Computed values

With r²SCAN, we obtain for a neutral In vacancy in InTe (Fm-3m) (32-atom cell, In-rich) a defect formation enthalpy ΔHf of 0.38 eV. Calculations on Ir_Si^0 in tetragonal strontium iridium silicide (SrIr2Si2) (I4/mmm) (45-atom supercell, referenced to the pure elements) with HSE (remark: doubtful: it includes the strain energy of another functional's geometry) yield a defect formation enthalpy ΔHf of 2.80 eV. With WC, we obtain for Au_Zn in tetragonal Ca-Ag-Zn compound Ca2Ag5Zn2 (P4/mmm) (1-in-8 replacement) (remark: doubtful: it includes the strain energy of another functional's geometry) a ΔE_sub of -0.36 eV. With r²SCAN, we obtain for B_i^0 in tetragonal hafnium zirconium silver nitride (Hf2ZrAgN) (P4/mmm) (30-atom supercell, referenced to the pure elements) a defect formation enthalpy ΔHf of -0.22 eV. Calculations on rhombohedral calcium antimonide (CaSb) (R3m) with HISS yield a computed Eg of 0.23 eV. With HSE, we obtain for tetragonal yttrium hafnium nitride (Y4HfN5) (I4/m) a D(E) averaged from about 0.2 eV below to about 0.2 eV above EF of 0.122 states/eV per atom. With HSE, we obtain for Sb_Cu in cubic Cu (Fm-3m) (1-in-27 replacement) (remark: doubtful: it includes the strain energy of another functional's geometry) a ΔE_sub of 0.24 eV. Calculations on tetragonal magnesium manganese iron oxide (Mg6MnFeO8) (P4/mmm) with r²SCAN yield a spin polarization ratio near the Fermi energy of 99.99 % and a largest local spin magnetic moment μ_spin of 4.269 μB. Calculations on Er substituting for Cd in rock-salt CdS (Fm-3m) (1 in 16) with GGA-PBEsol yield a ΔE_sub of -3.54 eV. With r²SCAN, we obtain for Y substituting for Ca in RbCaH3 (Pm-3m) (12.5% Y) (remark: doubtful) a total spin magnetic moment of the cell of 0.333 μB and a largest local spin magnetic moment μ_spin of 0.053 μB. With GGA-PBEsol, we obtain for rhombohedral titanium chromium nitride (Ti3CrN4) (R-3m) (remark: without LO-TO splitting) a highest optical phonon frequency at Γ of 618 cm⁻¹. With r²SCAN, we obtain for Ti_Nb in tetragonal lithium tantalum niobium oxide (Li2TaNbO6) (P4mm) (1-in-4 replacement) a length of lattice vector a of 5.528 Å, a lattice parameter c of 4.029 Å, an average nearest-neighbor distance at the 5-coordinate dopant site of 1.924 Å and a change in average atomic volume of -0.986 %. With r²SCAN, we obtain for tetragonal Hf-Mn-Ru compound Hf5Mn4Ru (P4/mmm) a formation enthalpy of -0.19 eV atom⁻¹. With DFT-LDA, we obtain for monoclinic C1 S3 Tl2 (C2/c) (remark: doubtful: it includes the strain energy of another functional's geometry) a formation enthalpy of -0.07 eV atom⁻¹. Experiment gives C1 S3 Tl2 (phase not stated) a formation enthalpy of -87.9 kJ/mol (298 K). With HISS, we obtain for Sr2Au2Sb (Immm) a B0 of 50 GPa. Calculations on As substituting for S (site 1 of 3) in La3MnGaS7 (P63) (1 in 14) with GGA-PBEsol (remark: not the ground state; doubtful: the moment doesn't fit the electron count, so bands are partly filled on this k-mesh) yield a total spin magnetic moment of the cell of 8.5 μB and a largest local spin magnetic moment μ_spin of 3.739 μB. Calculations on trigonal rubidium potassium niobium oxide (Rb2KNb3O9) (P3m1) with HSE yield a computed Eg of 4.13 eV. Calculations on the (100) surface of ScAgGa (Immm) (8.9 Å film) with HISS yield an electron work function of 4.40 eV. With r2SCAN+D3(BJ)-ATM, we obtain for the (100) surface of tetragonal Sr-Pd compound Sr2Pd (I4/mcm) (slab thickness = 3.7 Å) an electron work function of 2.39 eV. Calculations on Ga substituting for Si (6-fold site) in SrAu3Si2 (P-1) (1 in 8) with HISS yield a D(E) averaged from about 0.4 eV below to about 0.4 eV above EF of 0.291 states/eV per atom. With HSE, we obtain for Au_Bi in trigonal strontium bismuth oxide (SrBi2O6) (P-31m) (1-in-6 replacement) a computed widest band gap in the vicinity of the Fermi level of 3.005 eV and a computed E_LUMO − E_HOMO of 3.005 eV. Measurements on undoped SrBi2O6 (PbSb2O6 type, P-31m) find a band gap of 1.93 eV. Calculations on ScRu2Bi (Fm-3m) with HSE12s+SOC yield a D(E) averaged from about 0.2 eV below to about 0.2 eV above EF of 0.042 states/eV per atom. Calculations on the (110) surface of orthorhombic Zr-In-Al compound Zr2InAl (Pmmm) (slab thickness = 10.0 Å) with HSE03 yield an electron work function of 4.14 eV. Calculations on the (0001) surface of YBiO3 (R-3) (9.8 Å film) with MS0 yield a conduction band minimum below the vacuum level of 3.45 eV.